Calculated properties

ordered ZnSe₀.₅Te₀.₅ (space group P3m1) was studied in DFT (LDA), where its E_f equals -0.50 eV/atom.

Mo₂Se₇TeW₂ (space group Cm) was studied in optB88-vdW (remark: doubtful: it includes the strain energy of another functional's geometry), where its E_f equals -0.50 eV/atom.

Within DFT-PBE, Al₃As₂Ga₃N₄ (space group Cm) is found to have an E_f of -0.44 eV/atom.

Within TPSS, NiPd₂Sn (space group Pmmn) (remark: doubtful: it includes the strain energy of another functional's geometry) is found to have an E_f of -0.41 eV/atom.